Simulation summary

Q: What does DFT (PBEsol) give for a wurtzite MgTe(10-10) slab (t_film = 15.8 Å)?
A: The mean distance to the nearest neighbour is 2.750 Å, the distance between the film's outermost nuclei is 13.68 Å and the shortest distance between two atoms is 2.666 Å.

Task: estimate the DFT (PBEsol) result for a neutral H interstitial in Ca2Y2CAs2 (P-6m2) (28-atom cell, from the pure elements).
Answer: formation energy -0.8 eV

Q: What does DFT (PBEsol) give for GaAlAsP (Pm)?
A: The mean distance from As to its 4 nearest neighbours is 2.437 Å and the mean distance from P to its 4 nearest neighbours is 2.380 Å.

Task: estimate the r2SCAN meta-GGA result for a BC8 Si(001) slab (H-terminated 10.0 Å slab).
Answer: calculated smallest direct gap 0.662 eV
In the lab, bulk Si (BC8, Ia-3) shows a band gap of 0.03 eV (direct).

Q: What does r2SCAN meta-GGA give for a Sn2Si2Ge3C(010) slab (Cm) (t_film = 5.8 Å) (remark: doubtful: it includes the strain energy of another functional's geometry)?
A: The surface energy is 0.6 J/m2.

Task: estimate the HSE06 hybrid DFT result for a free-standing 2D crystal of BAs (P63/mmc) (1-layer-thick film).
Answer: ionization potential 5.2 eV

Task: estimate the DFT (PBE) result for the Bi_Si defect (next to 4 Si) in tin silicide SnSi7 (P-43m) (1/28 substitution).
Answer: calculated gap between filled and empty levels 0.000 eV

Task: estimate the DFT (PBEsol) result for Li3PS4 (I-42m).
Answer: lattice constant a 5.547 Å, lattice constant c 9.959 Å, density 1.952 g/cm³, mean distance to the nearest neighbour 2.194 Å and shortest distance between two atoms 2.054 Å

Task: estimate the HSE06@PBE result for vacancy-ordered double perovskite Cs2PbCl6.
Answer: calculated smallest direct gap 2.564 eV

Task: estimate the DFT-LDA result for the H_O defect (site 2 of 3) in epsilon-MoO3 (1/24 substitution) (remark: doubtful: it includes the strain energy of another functional's geometry).
Answer: substitution energy 3.0 eV

Task: estimate the DFT (PBEsol) result for Ge substituting for Si in a sheet of SnSiTe (5.56% Ge).
Answer: work function 4.9 eV

Task: estimate the DFT (PBEsol) result for the (11-20) surface of magnesium cadmium oxide MgCd2O3 (P3m1) (t_film = 5.1 Å).
Answer: mean distance to the nearest neighbour 2.010 Å, distance between the film's outermost nuclei 3.707 Å and shortest distance between two atoms 1.880 Å